Calculated properties

delta′-NbN (space group P63/mmc), (10-10) surface, 7.7 Å film
functional: GGA-PBE
E_vac − E_F: 3.57 eV
measured: NbN (phase not stated): work function 3.92 eV

ordered In0.5AlGa0.5O3 (space group R3)
functional: GGA-PBEsol
Θ_D (elastic): 656.7 K

GaBBi2 (space group P3m1), neutral Ga vacancy, 36-atom cell, from the pure elements
functional: PET-OMat-S (machine-learned potential)
ΔE_f: -0.28 eV

In3GaP4 (space group R3m)
functional: GGA-PBEsol
unit cell dimension a: 4.079 Å
c-axis length: 40.06 Å

ordered Mg0.25Cd0.5Zn0.25O (space group Amm2)
functional: MACE-MPA-0 (machine-learned potential)
Hill shear modulus: 24.06 GPa
isotropic Young's modulus in the Voigt–Reuss–Hill (VRH) scheme: 66.62 GPa
Voigt-Reuss-Hill Poisson ratio ν_VRH: 0.384
speed of sound (longitudinal, polycrystalline): 4.988 km s⁻¹
v_t (polycrystal): 2.162 km s⁻¹
Θ_D (elastic): 293.1 K

BiSbTe3, sheet
functional: HSE
E_vac − E_VBM: 5.57 eV

ordered MoS1.75Se0.25 (space group P3m1), neutral v_Se defect, 48-site supercell, all Δμ = 0 relative to the elemental phases
functional: PBE+D3(BJ)
ΔE_f: 2.67 eV

ordered Cd0.5Hg0.5Te (space group Pmn2_1)
functional: Stillinger-Weber (force field)
cell volume per atom: 33.8 Å³/atom

InAlN2 (space group R3m), Pb substituting for Al, 1 in 7
functional: r²SCAN+D3(BJ)
remark: doubtful: it includes the strain energy of another functional's geometry
substitution energy E_sub: 4.53 eV

Al2 B1 In2 P5 (space group Cm)
functional: r²SCAN
average distance d_avg from In to the 4 nearest atoms: 2.520 Å
average distance d_avg from Al to the 4 nearest atoms: 2.367 Å

ordered Sr0.5Ca1.5HgSn (space group P-4m2)
functional: GGA-PBE
Hill shear modulus: 26.36 GPa
isotropic Young's modulus in the Voigt–Reuss–Hill (VRH) scheme: 63.31 GPa
Γ-point frequency of the computational cell's topmost phonon branch: 175.6 cm^-1
Sr2HgSn–Ca2HgSn mixing energy (Fm-3m endmembers as reference): 6.282 meV atom⁻¹
Voigt-Reuss-Hill Poisson ratio ν_VRH: 0.201
speed of sound (longitudinal, polycrystalline): 3.448 km s⁻¹

ordered In0.5Ga0.5As0.875P0.125 (space group Pm)
functional: GGA-PBE
InGaAs2–InGaP2 mixing energy (Amm2 endmembers as reference): 4.536 meV atom⁻¹

Mg5 O6 Zn1 (space group P2/m)
functional: HSE
calculated widest gap in the density of states around E_F: 5.181 eV
calculated gap between the highest occupied and lowest unoccupied levels: 5.181 eV

orthorhombic GeS, Se_S defect, site fraction 1/16
functional: optB88-vdW
remark: doubtful: it includes the strain energy of another functional's geometry
substitution energy E_sub: 0.42 eV

zincblende SnC(110) surface, hydrogen-terminated film, 3.6 Å thick
functional: HSE06@PBE
electron affinity: 1.63 eV

Na1 Sb1(001) surface (space group P2_1/c), 16.4 Å slab
functional: HSE06@PBE
calculated band gap E_g: 1.20 eV
measured: bulk Na1 Sb1 (P21/c): band gap 0.82 eV

Pt2GaSb (space group Pmn21), (100) surface, 7.6 Å film
functional: GGA-PBE
E_vac − E_F: 4.62 eV

ordered Sn0.5Ge0.5P0.5As0.5 (space group Cm), neutral Ge_i defect, calculated in a cell of 36 atoms
functional: GGA-PBEsol
maximum host-atom displacement: 1.007 Å

CaAl2Si2-type BaCd2As2 (space group P-3m1), (10-11) surface, 6.9 Å film
functional: GGA-PBEsol
E_vac − E_VBM: 4.21 eV

Al1 Cu1 Ni1(010) surface (space group Cm), 5.5 Å slab
functional: GGA-PBE
average nearest-neighbor distance: 2.412 Å
film thickness (nucleus to nucleus): 4.380 Å
shortest interatomic contact: 2.323 Å

ordered Hf0.75Ti0.25S2 (space group P2/m), nanosheet, 2 layers thick
functional: DFT-LDA
E_vac − E_VBM: 6.38 eV

Fe4 Ni1 Pd3 Pt4 (space group P1)
functional: GGA-PBEsol
net magnetization: 1.25 μB per atom

Al1 Ga1 O3, (100) surface slab, ~12 Å thick, indexed on the ordered crystal's axes
functional: HSE06@PBE
calculated direct band gap: 4.985 eV

InGa5N6 (space group Pm)
functional: GGA-PBE
unit cell dimension a: 5.682 Å
cell length b: 3.271 Å
c-axis length: 8.034 Å

SrSnP, (100) film, about 9 Å thick (on the ordered crystal's own axes), with Ga for the outermost Sn
functional: GGA-PBEsol
mean density of states in a window of roughly ±0.2 eV centred on E_F: 0.257 states/eV per atom

LaTiTaO6 (space group P312), (11-20) surface, 5.3 Å film
functional: GGA-PBE
surface energy γ: 0.79 J m-2

FeCo2Pt (space group Pmmm), (110) surface, 6.3 Å film
functional: GGA-PBEsol
E_vac − E_F: 5.19 eV

Ag3 O4 (space group P2_1/c), Au_Ag defect (site 2 of 2), with 8.33% gold
functional: RPBE
remark: doubtful
mean density of states in a window of roughly ±0.4 eV centred on E_F: 0.415 states/eV per atom

Nb3 O6 Sr1 (space group R3m), Ba_Sr defect, site fraction 1/7
functional: r²SCAN
mean density of states in a window of roughly ±0.4 eV centred on E_F: 0.401 states/eV per atom

spinel Y2ZnS4, neutral v_S defect, calculated in a cell of 28 atoms
functional: HSE03
calculated widest gap in the density of states around E_F: 1.347 eV
calculated gap between the highest occupied and lowest unoccupied levels: 1.347 eV

As1 In1 (space group Cmc2_1), +1.2% biaxial strain in the (11-20) plane
functional: DFT-LDA
unit cell dimension a: 4.193 Å
cell length b: 7.464 Å
c-axis length: 7.085 Å

B2 RuTi(110) surface, 10.9 Å slab
functional: GGA-PBE
mean density of states in a window of roughly ±0.2 eV centred on E_F: 0.695 states/eV per atom